Calculated properties

Formula	Symmetry	Case	Functional	Calculated bandgap energy [eV]
Ag2Na3H5	C2/m	on the lattice of K2Na3H5	GW (G0W0 from r2SCAN)	2.6
Ba2HgO2Br2	C2/m	+2.4% uniaxial strain along [001], other dimensions held	HSE06	4.9
Pt2AuCu3	P4/mmm, tetragonal	-	optPBE-vdW	0.0
ScInW2O8	P-3m1, trigonal	under 6 GPa pressure	CAM-B3LYP	6.3